DFT results

Compound  System  Method  Remark  Result
Be-substituted wurtzite Al0.67Sc0.33N, 6.25% on cation sites, with 2.08% of N sites vacant to compensate  unstressed, one Al29Sc16Be3N47 SQS, uniform polarity inversion across the flat-layer hexagonal state  r2SCAN+rVV10  not checked against measurements  activation barrier for ferroelectric switching 101.0 meV per formula unit; E_reversed − E_initial (dopants fixed in place) 32.2 meV per formula unit; switched charge density along c divided by two (Ps) 105.9 μC/cm2
Ca-doped polar orthorhombic Hf0.5Zr0.5O2 (Pca2₁) with Ca on 3.12% of cation sites and charge-compensating vacancies on 1.56% of O sites  (001) film, in-plane biaxial strain -3%, a single quasi-random Zr16Hf15CaO63 configuration, best (lowest) unconstrained path found for reversing P in 32 f.u.  HSE06 on r2SCAN+rVV10 geometries  not checked against measurements; the path passes a structure below both polar states  activation barrier for ferroelectric switching 27.1 meV per formula unit
La-doped polar orthorhombic Hf0.5Zr0.5O2 (Pca2₁) with La on 6.25% of cation sites and charge-compensating vacancies on 1.56% of O sites  (111) film, in-plane biaxial strain 0%, a single quasi-random Hf15Zr15La2O63 configuration, best (lowest) unconstrained path found for reversing P in 32 f.u.  r2SCAN+rVV10  not checked against measurements  activation barrier for ferroelectric switching 40.7 meV per formula unit
polar orthorhombic ZrO2 (space group 29) with a cation-site Ti fraction of 6.25%  (001) epitaxial film, biaxial strain of 0%, alloy modelled by one Zr30Ti2O64 SQS, spatially uniform switching by oxygen transit through the metal planes, via Pbcm  GGA-PBEsol  not checked against measurements  activation barrier for ferroelectric switching 124.8 meV per formula unit; E_reversed − E_initial (dopants fixed in place) 0.2 meV per formula unit; switched charge density along c divided by two (Ps) 67.9 μC/cm2
wurtzite GaN alloyed with Mg and Si at 8.33% and 8.33% of the cation sites, respectively  unstressed, one Ga40Mg4Si4N48 SQS, uniform polarity inversion across the flat-layer hexagonal state  HSE06 on r2SCAN+rVV10 geometries  not checked against measurements  activation barrier for ferroelectric switching 443.5 meV per formula unit
polar o-HfO2 co-doped with cation-site Nb (3.12%) and anion-site N (1.56%)  zero stress, one Hf31NbO63N SQS supercell, coherent switching path through the t-phase  r²SCAN  not checked against measurements  activation barrier for ferroelectric switching 83.2 meV per formula unit; E_reversed − E_initial (dopants fixed in place) -0.9 meV per formula unit; switched charge density along c divided by two (Ps) 51.9 μC/cm2
polar orthorhombic HfO2 (space group 29) with a cation-site Si fraction of 6.25%  (001)-oriented film at -1% epitaxial strain, biaxial, one Hf30Si2O64 special quasirandom structure, uniform switching through the t-phase  r2SCAN+rVV10  not checked against measurements; the tetragonal structure is distorted  activation barrier for ferroelectric switching 51.4 meV per formula unit; E_reversed − E_initial (dopants fixed in place) 11.3 meV per formula unit; switched charge density along c divided by two (Ps) 47.2 μC/cm2
wurtzite AlN alloyed with Zn and Ta at 8.33% and 4.17% of the cation sites, respectively  unstressed, one Al42Zn4Ta2N48 SQS, uniform polarity inversion across the flat-layer hexagonal state  HSE06 on r2SCAN+rVV10 geometries  not checked against measurements  activation barrier for ferroelectric switching 208.1 meV per formula unit
polar o-HfO2 co-doped on the cation sublattice with Gd (3.12%) and Ta (3.12%)  zero stress, single Hf30GdTaO64 SQS cell, homogeneous polarization switching with polar and spacer layers interchanged  DFT-LDA  not checked against measurements; another path to the same state is lower  activation barrier for ferroelectric switching 127.8 meV per formula unit
polar orthorhombic (Pca21) Hf0.5Zr0.5O2 with Ce on 6.25% of the cation sites  (111) film at +3% biaxial strain, one quasi-random Hf15Zr15Ce2O64 cell, lowest unconstrained path found for polarization reversal in 32 formula units  GGA-PBEsol  not checked against measurements  activation barrier for ferroelectric switching 5.1 meV per formula unit
wurtzite-structure Al0.75Sc0.25N with 16.7% of its cation sites occupied by Ga  (0001) film, in-plane biaxial strain -1%, a single quasi-random Al28Sc12Ga8N48 configuration, best (lowest) unconstrained path found for reversing P in 48 f.u.  GGA-PBEsol  not checked against measurements  activation barrier for ferroelectric switching 84.1 meV per formula unit
Ba-doped polar orthorhombic ZrO2 (Pca2₁) with Ba on 3.12% of cation sites and charge-compensating vacancies on 1.56% of O sites  (001) epitaxial film, biaxial strain of 0%, alloy modelled by one Zr31BaO63 SQS, spatially uniform switching by oxygen transit through the metal planes, via Pbcm  r2SCAN+rVV10  not checked against measurements  activation barrier for ferroelectric switching 128.0 meV per formula unit; E_reversed − E_initial (dopants fixed in place) -0.1 meV per formula unit; switched charge density along c divided by two (Ps) 63.3 μC/cm2
Al,Y-codoped polar orthorhombic (Pca2_1) HfO2 with Al on 6.25% and Y on 6.25% of the cation sites and compensating vacancies on 3.12% of the O sites  0 GPa, one Hf28Al2Y2O62 quasirandom supercell, lowest of the unconstrained ferroelectric switching paths found, 32 formula units  HSE06 on r2SCAN+rVV10 geometries  not checked against measurements; the polar phase is strongly distorted  activation barrier for ferroelectric switching 26.1 meV per formula unit
wurtzite-structure AlN with 8.33% of its cation sites occupied by Sc  (0001)-oriented film at -1% epitaxial strain, biaxial, one Al44Sc4N48 special quasirandom structure, uniform switching through the hexagonal layered (h-BN-type) phase  DFT-LDA  not checked against measurements  activation barrier for ferroelectric switching 426.0 meV per formula unit; E_reversed − E_initial (dopants fixed in place) 0.0 meV per formula unit
Mg-doped polar orthorhombic ZrO2 (Pca2₁) with Mg on 3.12% of cation sites and charge-compensating vacancies on 1.56% of O sites  biaxially strained (+1%) (001) film, single Zr31MgO63 SQS, coherent polarization reversal by exchange of the polar and nonpolar spacer layers  r2SCAN+rVV10  not checked against measurements; probably an upper bound  activation barrier for ferroelectric switching 32.8 meV per formula unit
polar orthorhombic (Pca21) Hf0.5Zr0.5O2 with Sb on 12.5% of the cation sites and compensating vacancies on 3.12% of the O sites  stress-free, one quasi-random Hf14Zr14Sb4O62 cell, uniform polarization reversal with oxygen crossing the cation planes, through Pbcm  DFT-LDA  not checked against measurements  activation barrier for ferroelectric switching 158.7 meV per formula unit; E_reversed − E_initial (dopants fixed in place) 28.6 meV per formula unit; switched charge density along c divided by two (Ps) 74.2 μC/cm2